{"formula": "K4CoMo4O15", "sg": "P-1, No. 2", "xc": "r2SCAN+U", "elastic stiffness constant C45 [GPa]": 1.3, "elastic stiffness constant C46 [GPa]": -1.6, "elastic stiffness constant C56 [GPa]": -0.1}
{"formula": "Mo6ZnSi", "sg": "Pm-3, No. 200", "xc": "r²SCAN", "atomic volume [A^3/atom]": 14.7}